Computed values

Ru (P63/mmc, no. 194), unsupported (0001) film with a thickness of 0.64 nm, made, 3 atomic layers, 300 K, current along [11-20]
functional: r2SCAN
remark: not checked against measurements
conductance per unit width in the ballistic limit: 13.5 G₀/nm
ballistic Landauer conductance per cross-sectional area G/A: 1.63 ×10¹⁵ S/m²
ballistic G/A as a fraction of the bulk value: 1.12
CRTA conductivity divided by the bulk value at identical τ: 0.967

NiSi (Pnma, no. 62), unsupported (100) film with a thickness of 0.51 nm, made, 8 atomic layers, both faces Si-terminated and cut 0.87 Å above the next Ni layer, 300 K, current along [001]
functional: r2SCAN
remark: not checked against measurements
ballistic Landauer conductance per unit width at μ − E_F = -0.2 eV: 6.95 G₀/nm
ballistic Landauer conductance per unit width at μ − E_F = -0.1 eV: 6.78 G₀/nm
ballistic Landauer conductance per unit width at μ − E_F = +0.1 eV: 4.09 G₀/nm
ballistic Landauer conductance per unit width at μ − E_F = +0.2 eV: 4.53 G₀/nm